Calculated properties

Crystal & Symmetry & Case & Theory & Remark & CBM effective mass [m_0] \\
\hline
Al$_{3}$La$_{2}$O$_{12}$ScY$_{2}$ & P$\bar{4}$, no. 81 & - & GGA-PBEsol & - & 0.71 \\
SnSSe & C2/m & - & rev-vdW-DF2 & doubtful & 0.31 \\
Ge$_{2}$HfO$_{8}$Zr & I$\bar{4}$m2, no. 119 & - & DFT-LDA & - & 0.52 \\
Ga$_{2}$SeTe & P6$_{3}$mc, no. 186 & isolated sheet, 3-layer slab & revTPSS & - & 0.15 \\
GeSc$_{2}$Se$_{4}$ & I$\bar{4}$m2, no. 119 & - & GGA-PBE & - & 0.47 \\
K$_{4}$SeTe & R$\bar{3}$m, no. 166 & - & PBEsol+D3(BJ) & - & 0.30 \\
Na3AgO & Pm-3m & - & BLYP+D3(BJ) & - & 0.19 \\
MoS$_{3}$Se$_{3}$W$_{2}$ & Cm, no. 8 & - & vdW-DF2 & doubtful & 0.65 \\
Al$_{5}$InN$_{6}$ & C2/m, no. 12 & - & GGA-PBE & doubtful & 0.36 \\
AlSe & C2/m & - & DFT-LDA & - & 0.42 \\
B$_{3}$N$_{2}$P & Cmc2$_{1}$, no. 36 & - & GFN1-xTB (tight binding) & - & 1.30 \\
SSeW & R3m, no. 160 & isolated sheet, 3-layer slab & PBE+D3(BJ) & - & 0.65 \\
Ga$_{4}$Li$_{3}$NaS$_{8}$ & P$\bar{4}$, no. 81 & - & GGA-PBEsol & - & 0.33 \\
SnPtS4 & C2/m & sheet, 4 layers & DFT-LDA & - & 0.47 \\
Sb2Se3 & Pnma & sheet, 2 layers & PBE+D3(BJ) & doubtful & 0.19 \\
HfS$_{6}$TiZr & R3, no. 146 & - & PBE+D3(BJ) & - & 0.57 \\
In2AlGaO6 & Cm & - & GGA-PBE & - & 0.22 \\
In$_{2}$SeTe & R3m, no. 160 & isolated sheet, 3-layer slab & revPBE+D3 & - & 0.14 \\
tetradymite-type Sb$_{2}$SeTe$_{2}$ & - & isolated sheet, 1 layer thick & RPBE+D3(BJ) & - & 0.11 \\
Cl$_{6}$CsKTe & F$\bar{4}$3m, no. 216 & - & GGA-PBE & - & 0.69 \\
AlN & F-43m & - & DFT-LDA & - & 0.37 \\
Mg$_{5}$Se$_{7}$Zn$_{2}$ & Immm, no. 71 & - & MS2 & - & 0.39 \\
S$_{2}$TeZn$_{3}$ & R3, no. 146 & - & GGA-PBEsol & - & 0.15 \\
Ge$_{2}$N$_{4}$Sn & P2$_{1}$/m, no. 11 & - & GGA-PBEsol & - & 0.19 \\